DFT results

Formula & System & Theory & Remark & Result \\
\hline
bare GaP(110) & etch step *Ga + *PH2 + HCl(g) → *Ga-Cl + PH3(g) (HCl turning PH2 into PH3; once the site has reacted with 2 HCl), 1.25 nm² cell & transition-state theory on RPBE//r2SCAN+rVV10 & not checked against measurements; a lower path may exist; the saddle may be that of another motion; this method's largest rise lies between other states & log10 of the rate of crossing the barrier in s⁻¹ (from the gas at 1 Torr, per free site, 25 °C) -8.8; log10 of the rate of crossing the barrier in s⁻¹ (from the gas at 1 Torr, per free site, 250 °C) -3.8; log10 of the rate of crossing the barrier in s⁻¹ (from the gas at 1 Torr, per free site, 600 °C) -1.0 \\
clean Ge(001)-2×1 & reaction SiH2Cl2(g) → SiHCl2* + H* (dissociative adsorption; SiHCl2 goes to the Ge atom and H to the Ga atom) at the two atoms of one dimer (bare Ge and bare Ga), 2.56 nm² cell & transition-state theory on HSE06-D3(BJ)//r2SCAN+rVV10 & r2SCAN+rVV10 missed its lab check on barriers; a lower path may exist & log10 of the rate of crossing the barrier in s⁻¹ (from the gas at 1 Torr, per free site, 300 °C) 0.0; log10 of the rate of crossing the barrier in s⁻¹ (from the gas at 1 Torr, per free site, 400 °C) 0.2; log10 of the rate of crossing the barrier in s⁻¹ (from the gas at 1 Torr, per free site, 500 °C) 0.4; log10 of the rate constant of crossing the barrier in s⁻¹ (from the adsorbed state, 300 °C) 4.8; log10 of the rate constant of crossing the barrier in s⁻¹ (from the adsorbed state, 400 °C) 5.8; log10 of the rate constant of crossing the barrier in s⁻¹ (from the adsorbed state, 500 °C) 6.6 \\
α-cristobalite SiO2(101) with 4.9 single silanols per nm² & reaction O-Zr(C5H5)(NMe2)2* + O3 → O-Zr(C5H5)(NMe2)(NMeCH2-OOOH)* (oxidant's insertion; following O-H* + ZrCp(NMe2)3 → O-Zr(C5H5)(NMe2)2* + HNMe2; the grafted Zr is bonded to one O of the surface), 1.63 nm² cell & transition-state theory on HSE06-D3(BJ)//r2SCAN+rVV10 & not checked against measurements; a higher saddle may lie on the way; a lower path may exist; one determinant describes ozone poorly & log10 of the rate of crossing the barrier in s⁻¹ (from the gas at 1 Torr, per free site, 100 °C) 4.1; log10 of the rate of crossing the barrier in s⁻¹ (from the gas at 1 Torr, per free site, 200 °C) 3.4; log10 of the rate of crossing the barrier in s⁻¹ (from the gas at 1 Torr, per free site, 300 °C) 3.0; log10 of the rate of crossing the barrier in s⁻¹ (from the gas at 1 Torr, per free site, 400 °C) 2.7 \\
hydroxylated α-Al2O3(0001), with 15.3 bridging OH per nm² & reaction O-Ta(NMe2)4* + H2O → O-Ta(NMe2)3(OH)* + HNMe2 (co-reactant's ligand exchange; following O-H* + Ta(NMe2)5 → O-Ta(NMe2)4* + HNMe2; the grafted Ta is bonded to one O of the surface), 1.37 nm² cell & transition-state theory on rev-vdW-DF2//r2SCAN+rVV10 & r2SCAN+rVV10 missed its lab check on barriers; a higher saddle may lie on the way & log10 of the rate of crossing the barrier in s⁻¹ (from the gas at 1 Torr, per free site, 100 °C) 0.6; log10 of the rate of crossing the barrier in s⁻¹ (from the gas at 1 Torr, per free site, 200 °C) 0.7; log10 of the rate of crossing the barrier in s⁻¹ (from the gas at 1 Torr, per free site, 300 °C) 0.8; log10 of the rate of crossing the barrier in s⁻¹ (from the gas at 1 Torr, per free site, 400 °C) 0.9; log10 of the rate constant of crossing the barrier in s⁻¹ (from the adsorbed state, 100 °C) 3.5; log10 of the rate constant of crossing the barrier in s⁻¹ (from the adsorbed state, 200 °C) 5.2 \\
H-covered Si(110) surface, apart from the reacting sites & reaction SiH2Cl2(g) → SiH2Cl* + Cl* (dissociative adsorption) at two top atoms that face each other across a trough (bare Si and bare Si), 1.25 nm² slab cell & transition-state theory on r2SCAN+rVV10 & this method missed its lab check on barriers; a lower path may exist & log10 of the rate of crossing the barrier in s⁻¹ (from the gas at 1 Torr, per free site, 400 °C) 0.2; log10 of the rate of crossing the barrier in s⁻¹ (from the gas at 1 Torr, per free site, 600 °C) 0.6; log10 of the rate of crossing the barrier in s⁻¹ (from the gas at 1 Torr, per free site, 800 °C) 0.9; log10 of the rate of crossing the barrier in s⁻¹ (from the gas at 1 Torr, per free site, 1000 °C) 1.1; log10 of the rate constant of crossing the barrier in s⁻¹ (from the adsorbed state, 400 °C) 8.7; log10 of the rate constant of crossing the barrier in s⁻¹ (from the adsorbed state, 600 °C) 9.4 \\
diamond(111) with a full monolayer of F on the top C atoms, one each & etch step (*C)3CF + F(g) → (*C)2CF2 + *C• (F• breaking the C-C back bond), lateral cell area of 0.88 nm² & transition-state theory on HSE06-D3(BJ)//r2SCAN+rVV10 with a ωB97M-V cluster correction & r2SCAN+rVV10 missed its lab check on barriers; semilocal DFT tends to lower or remove radicals' barriers & log10 of the rate of crossing the barrier in s⁻¹ (from the gas at 1 Torr, per free site, 25 °C) -100; log10 of the rate of crossing the barrier in s⁻¹ (from the gas at 1 Torr, per free site, 250 °C) -55.4; log10 of the rate of crossing the barrier in s⁻¹ (from the gas at 1 Torr, per free site, 600 °C) -31.6 \\
Ge(100)-(2×1) bearing one H and one SH per dimer, with the SH groups lined up along one side of the row & etch step (*Ge)2(*GeH)Ge(SH) + H2O(g) → (*Ge)2(*GeH)Ge(OH) + H2S(g) (H2O replacing SH), site Ge with starting Ge–S and Ge–Ge distances of 2.26 and 2.45, 2.46, 2.50 Å, cell 1.28 nm² & transition-state theory on r2SCAN+rVV10 & this method missed its lab check on barriers & log10 of the rate of crossing the barrier in s⁻¹ (from the gas at 1 Torr, per free site, 25 °C) -11.5; log10 of the rate of crossing the barrier in s⁻¹ (from the gas at 1 Torr, per free site, 250 °C) -5.8; log10 of the rate of crossing the barrier in s⁻¹ (from the gas at 1 Torr, per free site, 600 °C) -2.6; log10 of the rate constant of crossing the barrier in s⁻¹ (from the adsorbed state, 25 °C) -8.1; log10 of the rate constant of crossing the barrier in s⁻¹ (from the adsorbed state, 250 °C) 0.4; log10 of the rate constant of crossing the barrier in s⁻¹ (from the adsorbed state, 600 °C) 4.8 \\
α-AlF3(01-12) with one added AlF3 unit & ligand transfer F* + B(CH3)3 → CH3* + BF(CH3)2, which hands CH3 to the added Al atom (originally bonded to 5 F), 1.92 nm² cell & transition-state theory on ωB97M-V//r2SCAN+rVV10 & r2SCAN+rVV10 missed its lab check on barriers; a higher saddle may lie on the way; the saddle covers only a later part of the step & log10 of the rate of crossing the barrier in s⁻¹ (from the gas at 1 Torr, per free site, 150 °C) -7.9; log10 of the rate of crossing the barrier in s⁻¹ (from the gas at 1 Torr, per free site, 250 °C) -6.2; log10 of the rate of crossing the barrier in s⁻¹ (from the gas at 1 Torr, per free site, 350 °C) -5.0; log10 of the rate constant of crossing the barrier in s⁻¹ (from the adsorbed state, 150 °C) -3.0; log10 of the rate constant of crossing the barrier in s⁻¹ (from the adsorbed state, 250 °C) 0.1; log10 of the rate constant of crossing the barrier in s⁻¹ (from the adsorbed state, 350 °C) 2.2 \\